Simulation summary

crystal, symmetry, case, method, remark, result, observed
Au4Fe, -, "thin (101)-oriented layer, approximately 8 Å thick, {551} in cubic notation", r2SCAN, -, magnetic moment 0.7 μB/atom, -
cubic TaC(001) surface, -, film 11.1 angstroms in thickness, rev-vdW-DF2, doubtful: it includes the strain energy of another functional's geometry, surface energy 2.0 J/m2, TaC (phase not stated): mean surface energy 1.29 J/m² (1373 K)
B5N4P, #82, "N-site C (C(N)), 1 in every 16 substituted", r2SCAN, -, substitution energy 3.1 eV, -
LiNaTe(010) surface, #62, film 9.1 angstroms in thickness, HSE06, -, mean distance to the nearest neighbour 2.821 Å; distance between the film's outermost nuclei 6.876 Å; shortest distance between two atoms 2.692 Å, -